Calculated properties

gaseous c-C5F10, name: decafluorocyclopentane by G0W0@ωB97X-D3(BJ)//ωB97X-D3(BJ) => binding energy of occupied level 1 (counted from the highest, with levels of like energy grouped) 13.2 eV, binding energy of occupied level 2 (counted from the highest, with levels of like energy grouped) 15.4 eV, binding energy of occupied level 3 (counted from the highest, with levels of like energy grouped) 16.1 eV, binding energy of occupied level 4 (counted from the highest, with levels of like energy grouped) 16.4 eV, binding energy of occupied level 5 (counted from the highest, with levels of like energy grouped) 17.0 eV, binding energy of occupied level 6 (counted from the highest, with levels of like energy grouped) 17.7 eV
gaseous MoO2F, name: fluorodioxomolybdenum by G0W0@ωB97X-D3(BJ)//ωB97X-D3(BJ) (remark: not checked against measurements) => binding energy of occupied level 1 (counted from the highest, with levels of like energy grouped) 9.9 eV, binding energy of occupied level 2 (counted from the highest, with levels of like energy grouped) 12.1 eV, binding energy of occupied level 3 (counted from the highest, with levels of like energy grouped) 12.9 eV, binding energy of occupied level 4 (counted from the highest, with levels of like energy grouped) 13.3 eV, binding energy of occupied level 5 (counted from the highest, with levels of like energy grouped) 14.1 eV, binding energy of occupied level 6 (counted from the highest, with levels of like energy grouped) 14.6 eV
gaseous TiCp(OH), name: (cyclopentadienyl)(hydroxo)titanium by G0W0@ωB97X-D3(BJ)//ωB97X-D3(BJ) (remark: not checked against measurements) => binding energy of occupied level 1 (counted from the highest, with levels of like energy grouped) 6.1 eV, binding energy of occupied level 2 (counted from the highest, with levels of like energy grouped) 7.1 eV, binding energy of occupied level 3 (counted from the highest, with levels of like energy grouped) 9.1 eV, binding energy of occupied level 4 (counted from the highest, with levels of like energy grouped) 11.1 eV, binding energy of occupied level 5 (counted from the highest, with levels of like energy grouped) 13.2 eV, binding energy of occupied level 6 (counted from the highest, with levels of like energy grouped) 13.4 eV
gaseous Co(CO)(NO)(NMe3), name: carbonyl(nitrosyl)(trimethylamine)cobalt by G0W0@ωB97X-D3(BJ)//ωB97X-D3(BJ) (remark: not checked against measurements; spin-contaminated) => binding energy of occupied level 1 (counted from the highest, with levels of like energy grouped) 7.1 eV, binding energy of occupied level 2 (counted from the highest, with levels of like energy grouped) 7.3 eV, binding energy of occupied level 3 (counted from the highest, with levels of like energy grouped) 7.4 eV, binding energy of occupied level 4 (counted from the highest, with levels of like energy grouped) 7.4 eV, binding energy of occupied level 5 (counted from the highest, with levels of like energy grouped) 7.7 eV, binding energy of occupied level 6 (counted from the highest, with levels of like energy grouped) 8.3 eV